Computed values

At the r2SCAN0 level, Re substituting for Si in MgCu2SiSe4 in Pmn21 (1 in 4) shows a calculated widest gap in the density of states around E_F of 2.076 eV, a calculated HOMO-LUMO gap of 2.076 eV, a total spin moment m_s of the cell of 1 μB and a largest single-site spin moment (m_max) of 0.640 μB. At the r2SCAN meta-GGA level, a neutral Ga vacancy (site 4 of 6) in Ga6Al2NP7 in Pm (32-atom cell) (remark: doubtful: the moment doesn't fit the electron count, so bands are partly filled on this k-mesh) shows a calculated widest gap in the density of states around E_F of 0.762 eV and a calculated HOMO-LUMO gap of 0.000 eV. According to DFT (PBEsol), Ti_Bi in BaCuBiTe₃ in P-1 (1 out of 6) (remark: doubtful) has a calculated widest gap in the density of states around E_F of 0.217 eV. At the EV93 level, Na₂BeS₂ in C2/c shows a calculated widest gap in the density of states around E_F of 4.294 eV and a calculated HOMO-LUMO gap of 4.294 eV. At the HSE06 hybrid DFT level, Sc_Ti in Ca₄TiN₄ in P-1 (1 out of 4) shows a calculated widest gap in the density of states around E_F of 1.794 eV, a calculated HOMO-LUMO gap of 0.296 eV, a total spin moment m_s of the cell of 1 μB and a largest single-site spin moment (m_max) of 0.503 μB. According to HSE06 hybrid DFT, beta-barium hexafluorozirconate has a calculated widest gap in the density of states around E_F of 8.832 eV and a calculated HOMO-LUMO gap of 8.832 eV. At the DFT (PBEsol) level, Te_P (next to 4 Al) in In₂Al₅P₃As₄ in R3m (1 out of 9) (remark: doubtful: it relaxed to a cell whose proportions differ from the given one's by over 8%) shows a calculated widest gap in the density of states around E_F of 1.003 eV and a calculated HOMO-LUMO gap of 0.000 eV. According to HSE06 hybrid DFT, Lu substituting for Hf (site 2 of 3) in Hf3TiS8 in P2 (1 in 6) has a calculated widest gap in the density of states around E_F of 1.369 eV and a calculated HOMO-LUMO gap of 0.000 eV. According to HSE06 hybrid DFT, neutral V_S (site 3 of 5) in Cd₆HgS₅Se₂ in R3m (calculated in a cell of 42 atoms) has a calculated widest gap in the density of states around E_F of 1.077 eV and a calculated HOMO-LUMO gap of 1.077 eV. At the DFT (PBEsol) level, a neutral In vacancy (site 2 of 2) in RbScIn2Cl6 in R3 (30-atom cell) shows a calculated widest gap in the density of states around E_F of 1.564 eV and a calculated HOMO-LUMO gap of 0.295 eV. According to optB88-vdW, a neutral Au vacancy in Rb4Au2O in C2/m (35-atom cell) has a calculated widest gap in the density of states around E_F of 0.565 eV and a calculated HOMO-LUMO gap of 0.000 eV. At the DFT-LDA level, Se_Ga in Ga₂S₂Te in I4₁md (1 out of 12) shows a calculated widest gap in the density of states around E_F of 1.423 eV and a calculated HOMO-LUMO gap of 0.078 eV. According to GFN1-xTB (tight binding), WMo3S4Se4 in P-6m2 (remark: doubtful: it relaxed to a cell whose proportions differ from the given one's by over 8%) has a calculated widest gap in the density of states around E_F of 0.909 eV and a calculated HOMO-LUMO gap of 0.909 eV. At the PBEsol0 level, Se substituting for Zn in Cu2ZnSnS4 in I-4 (1 in 4) (remark: doubtful: the cell isn't fully relaxed) shows a calculated widest gap in the density of states around E_F of 2.079 eV and a calculated HOMO-LUMO gap of 2.079 eV. At the RS-DDH level, La substituting for Sc (site 2 of 4) in Sr3Sc4O9 in R3 (1 in 8) shows a calculated widest gap in the density of states around E_F of 5.719 eV and a calculated HOMO-LUMO gap of 5.719 eV. At the HSE06 hybrid DFT level, KMgSbCl6 in P312 shows a calculated widest gap in the density of states around E_F of 4.275 eV and a calculated HOMO-LUMO gap of 4.275 eV.